Simulation summary

| formula | symmetry | case | method | remark | base-10 logarithm of the number of vacancies per host atom needed to bind half of the hydrogen atoms at 100 °C | base-10 logarithm of the number of vacancies per host atom needed to bind half of the hydrogen atoms at 400 °C | base-10 logarithm of the number of vacancies per host atom needed to bind half of the hydrogen atoms at 800 °C |
|---|---|---|---|---|---|---|---|
| PtAl2 | Fm-3m | H trapped at a vacancy of Pt | r2SCAN+rVV10 on rescaled r2SCAN geometries | not checked against measurements | -9.1 | -5.3 | -3.5 |
| divanadium nitride | P-31m | hydrogen trapped by the vanadium vacancy | r2SCAN+rVV10 on rescaled r2SCAN geometries | not checked against measurements | -3.5 | -2.4 | -1.8 |
| titanium monosilicide | Pnma | V_Si–H complex | PBEsol on rescaled r2SCAN geometries | not checked against measurements | -14.2 | -8.0 | -5.2 |
| molybdenum mononitride | Pnma | V_N–H complex | RPBE on rescaled r2SCAN geometries | not checked against measurements | -31.8 | -17.8 | -11.4 |
| tantalum hemicarbide | P-3m1 | V_C–H complex | PBEsol on rescaled r2SCAN geometries | not checked against measurements | -6.0 | -3.5 | -2.4 |
| titanium diboride | P6/mmm | V_B–H complex | RPBE on rescaled r2SCAN geometries | not checked against measurements | -23.8 | -13.6 | -8.9 |
| tungsten semicarbide | P-31m | V_C–H complex, minimum-energy site among the crystallographically distinct C positions | DFT (r2SCAN) | not checked against measurements | -6.8 | -3.8 | -2.3 |
| tantalum metal | Im-3m | H–vacancy complex | DFT (r2SCAN) | not checked against measurements | -5.3 | -3.1 | -2.2 |
| scandium trialuminide | Pm-3m | V_Sc–H complex | PBEsol on rescaled r2SCAN geometries | not checked against measurements | -3.4 | -2.2 | -1.7 |
| iron | Im-3m | H–vacancy complex, ferromagnetic state | r2SCAN on rescaled RPBE geometries | not checked against measurements; this functional tends to overestimate metals' moments | -7.4 | -4.4 | -3.0 |
| hafnium monocarbide | Fm-3m | V_Hf–H complex | RPBE on rescaled r2SCAN geometries | not checked against measurements; the lone vacancy reconstructs, with host C displaced off the lattice sites | -27.2 | -15.0 | -9.4 |
| zirconium mononitride | Fm-3m | V_Zr–H complex | DFT (r2SCAN) | not checked against measurements | -9.0 | -5.4 | -3.8 |
| titanium disilicide | Cmcm | V_Si–H complex, minimum-energy site among the crystallographically distinct Si positions | RPBE on rescaled r2SCAN geometries | not checked against measurements | -14.1 | -8.0 | -5.1 |
| dinickel silicide | Pnma | V_Si–H complex | DFT (r2SCAN) | not checked against measurements | -16.1 | -9.1 | -5.8 |
| diniobium nitride | P-31m | V_Nb–H complex | RPBE on rescaled r2SCAN geometries | not checked against measurements | -5.1 | -3.0 | -2.0 |
| platinum | Fm-3m | H–vacancy complex | r2SCAN+rVV10 on rescaled r2SCAN geometries | not checked against measurements; run without spin, though r2SCAN would give the crystal moments | -8.2 | -4.5 | -2.8 |
| dititanium nitride | P42/mnm | V_N–H complex | DFT (r2SCAN) | not checked against measurements | -5.7 | -3.3 | -2.2 |
| HfN | Fm-3m | H trapped at a vacancy of N | DFT (r2SCAN) | not checked against measurements | -24.4 | -13.7 | -8.9 |
| trinickel silicide | Pm-3m | V_Si–H complex | DFT (r2SCAN) | not checked against measurements | -6.1 | -4.1 | -3.1 |
| vanadium | Im-3m | H–vacancy complex | DFT (r2SCAN) | not checked against measurements; run without spin, though r2SCAN would give the crystal moments | -5.3 | -3.1 | -2.0 |
| purple gold | Fm-3m | V_Au–H complex | PBEsol on rescaled r2SCAN geometries | not checked against measurements | -13.4 | -7.5 | -4.8 |
| Ti2AlN | P63/mmc | V_Al–H complex | r2SCAN+rVV10 on rescaled r2SCAN geometries | not checked against measurements | -16.7 | -9.4 | -5.9 |
| TiAlN2 | I41/amd | V_Al–H complex | DFT (r2SCAN) | not checked against measurements; the lone vacancy reconstructs, with one Ti atom moved from its own site to a site of Al | -29.0 | -16.2 | -10.2 |
| titanium trialuminide | I4/mmm | V_Al–H complex, minimum-energy site among the crystallographically distinct Al positions | RPBE on rescaled r2SCAN geometries | not checked against measurements | -8.1 | -5.0 | -3.6 |